{"formula": "hexagonal La2O3", "sg": "P-3m1, no. 164", "case": "Sr_La–Hf_La, charge -2, on the O site with 4 La at 2.37 to 2.45 Å, atom: Sr with 7 O at 2.42 to 3.01 Å, part of the defect", "xc": "r2SCAN ΔSCF", "remark": "such values missed their lab check, which had only other elements", "initial-state part of the Sr 3d shift (relative to Sr on La's site at charge -1) [eV]": 0.14}